Simulation summary

* the reaction HI* → H* + I* on Ru(0001) precovered with 1.9 (EtCp) per nm², 1.59 nm² cell: harmonic transition-state theory on optB88-vdW//rev-vdW-DF2 (remark: the same calculation in rev-vdW-DF2 missed its lab check on clean surfaces' barriers) log10 kf(200 °C) in s⁻¹ 11.2, log10 kf(300 °C) in s⁻¹ 11.5, log10 kf(400 °C) in s⁻¹ 11.7, log10 of the reverse rate coefficient in s⁻¹ per surface site at 300 °C, for unit coverages of the reacting species -7.9
* MoO2I2* dissociation to MoOI2* + O* on C2H5/Mo(110) with 3.6 C2H5 species/nm², 1.12 nm² surface supercell: harmonic transition-state theory on RPBE//rev-vdW-DF2 (remark: the layer rearranges into a higher form than its reference, and a lower one may exist; may be too fast, as any rise to the separated fragments isn't counted) log10 kf(200 °C) in s⁻¹ 6.5, log10 kf(300 °C) in s⁻¹ 7.6, log10 kf(400 °C) in s⁻¹ 8.3, log10(reaction probability per collision from the gas) at 300 °C, site blocking by the layer ignored 0.0
* decomposition of *Ir(CH2CHCH2)(CO)3 to *Ir(CO)3 and *CH2CHCH2 on NH-modified Ir(211) (NH coverage 7.7 nm⁻²), 1.82 nm² surface supercell: harmonic transition-state theory on RPBE//rev-vdW-DF2 (remark: an adsorbed state may be short-lived; it may split as it lands; the barrier may be far too high, as the path may not begin at the reactant's lowest pose; may be too fast, as any rise to the separated fragments isn't counted) log10 kf(200 °C) in s⁻¹ -2.4, log10 kf(300 °C) in s⁻¹ 0.2, log10 kf(400 °C) in s⁻¹ 2.1
* reaction SiH3CH3* → CH3* + SiH3* on Si-terminated tetragonal WSi2(112) precovered with 4.8 CH3 per nm², 1.24 nm² surface supercell: harmonic transition-state theory on rev-vdW-DF2 (remark: this method missed its lab check on clean surfaces' barriers; the surface itself rearranges; the layer rearranges into a higher form than its reference, and a lower one may exist; DFT didn't follow the whole path; further bonds break past the saddle) log10 kf(200 °C) in s⁻¹ -7.5, log10 kf(300 °C) in s⁻¹ -4.4, log10 kf(400 °C) in s⁻¹ -2.2, log10 of the reverse rate coefficient in s⁻¹ per surface site at 300 °C, for unit coverages of the reacting species 4.9, log10(reaction probability per collision from the gas) at 300 °C, site blocking by the layer ignored -17.8
* CH2CHCH2–H bond-breaking step CH3CHCH2* → CH2CHCH2* + H* on Ni-terminated δ-Ni2Si(100) (b < a < c) with 13.4 Si nm⁻² preadsorbed, 1.05 nm² surface supercell: harmonic transition-state theory on r2SCAN+rVV10//rev-vdW-DF2 (remark: the same calculation in rev-vdW-DF2 missed its lab check on clean surfaces' barriers; the surface itself rearranges; the barrier may be too high, as the path starts above the reactants' lowest state) log10 kf(200 °C) in s⁻¹ -0.2, log10 kf(300 °C) in s⁻¹ 2.2, log10 kf(400 °C) in s⁻¹ 3.9, log10 of the reverse rate coefficient in s⁻¹ per surface site at 300 °C, for unit coverages of the reacting species -1.3
* the reaction CHCHCCCHCHCC* → CCHCCCHCHCC* + H* on Rh(100): harmonic transition-state theory on optB88-vdW//rev-vdW-DF2 (remark: the same calculation in rev-vdW-DF2 missed its lab check on barriers) log10 kf(200 °C) in s⁻¹ 6.1, log10 kf(300 °C) in s⁻¹ 7.3, log10 kf(400 °C) in s⁻¹ 8.2, log10 of the reverse rate coefficient in s⁻¹ per surface site at 300 °C, for unit coverages of the reacting species 7.6
* HCO(ads) → CO(ads) + H(ads) on Al-terminated NiAl(100): harmonic transition-state theory on RPBE//rev-vdW-DF2 log10 kf(200 °C) in s⁻¹ -6.3, log10 kf(300 °C) in s⁻¹ -2.8, log10 kf(400 °C) in s⁻¹ -0.4, log10 of the reverse rate coefficient in s⁻¹ per surface site at 300 °C, for unit coverages of the reacting species 1.7
* Cl loss from SiH3Cl* to give SiH3* and Cl* on the Si-terminated (112) facet of tetragonal-phase MoSi2 already carrying 5.6 I adatoms per nm², 1.24 nm² surface supercell: harmonic transition-state theory on optB88-vdW//rev-vdW-DF2 (remark: the same calculation in rev-vdW-DF2 missed its lab check on clean surfaces' barriers; the surface itself rearranges; the barrier may be too high, as the path starts above the reactants' lowest state; the layer rearranges into a higher form than its reference, and a lower one may exist; the search may have missed a lower arrangement of the layer) log10 kf(200 °C) in s⁻¹ -5.1, log10 kf(300 °C) in s⁻¹ -2.3, log10 kf(400 °C) in s⁻¹ -0.3, log10 of the reverse rate coefficient in s⁻¹ per surface site at 300 °C, for unit coverages of the reacting species 2.7
* the reaction CoH(PF3)4* → Co(PF3)4* + H* on Si-terminated CoSi2(111) precovered with 4.7 I per nm², 1.49 nm² cell: harmonic transition-state theory on optB88-vdW//rev-vdW-DF2 (remark: the same calculation in rev-vdW-DF2 missed its lab check on clean surfaces' barriers; may be too fast, as any rise to the separated fragments isn't counted) log10 kf(200 °C) in s⁻¹ 6.2, log10 kf(300 °C) in s⁻¹ 7.3, log10 kf(400 °C) in s⁻¹ 8.1, log10(reaction probability per collision from the gas) at 300 °C, site blocking by the layer ignored -4.8
* the reaction CH2NH2* → CH2NH* + H* on Al/Ru-terminated RuAl(110): harmonic transition-state theory on r2SCAN+rVV10//rev-vdW-DF2 (remark: the same calculation in rev-vdW-DF2 missed its lab check on barriers; the slab's lower magnetic state isn't used) log10 kf(200 °C) in s⁻¹ 4.9, log10 kf(300 °C) in s⁻¹ 6.5, log10 kf(400 °C) in s⁻¹ 7.5, log10 of the reverse rate coefficient in s⁻¹ per surface site at 300 °C, for unit coverages of the reacting species -0.2
* the reaction Ni(PF3)4* → Ni(PF3)3* + PF3* on Ni/Si-terminated NiSi(111) precovered with 2.6 N(CH3)2 per nm², 1.54 nm² cell: harmonic transition-state theory on r2SCAN+rVV10//rev-vdW-DF2 (remark: the same calculation in rev-vdW-DF2 missed its lab check on clean surfaces' barriers; no saddle was found on the path; may be too fast, as any rise to the separated fragments isn't counted) log10 kf(200 °C) in s⁻¹ 0.3, log10 kf(300 °C) in s⁻¹ 2.9, log10 kf(400 °C) in s⁻¹ 4.6, log10(reaction probability per collision from the gas) at 300 °C, site blocking by the layer ignored -9.5
* the reaction CH3CH2C* → CH3CHC* + H* on Si-terminated Mo5Si3(110): harmonic transition-state theory on r2SCAN+rVV10//rev-vdW-DF2 (remark: the same calculation in rev-vdW-DF2 missed its lab check on barriers) log10 kf(200 °C) in s⁻¹ 8.9, log10 kf(300 °C) in s⁻¹ 9.5, log10 kf(400 °C) in s⁻¹ 10.0, log10 of the reverse rate coefficient in s⁻¹ per surface site at 300 °C, for unit coverages of the reacting species 8.6